Simulation summary

compound	symmetry	functional	result
MnHg7Cs8H8F48	#8	r2SCAN meta-GGA	calculated density 4.87 g/cc; energy relative to the most stable decomposition products 5 meV per atom; cohesive energy (E_coh) 2.83 eV/atom
ordered V3As0.2P12.8	#5	HSE06 hybrid DFT	calculated E_gap 0.00 eV